formula; system; method; remark; In···O separation of the attacked centre and the leaving atom [Å]; d(In–Br) between the attacked atom and the Br from the molecule [Å]; r(Br_mol···H_transferred) [Å]; O···H distance (leaving atom to transferred atom) [Å]
In2O3 glass; reaction In-O + HBr → In-Br + H-O of one molecule with one In-O bond, product state at one 2.06 Å bond chosen for a low-energy transition state, attacked In bonded to 5 O, leaving O bonded to 3 In at 119° and 122° to that bond; r2SCAN+rVV10; "a learned potential made the glass; other bonds change too; the molecule falls apart with no barrier; the attacked bond doesn't fully break"; 2.12; 3.04; 2.66; 1.00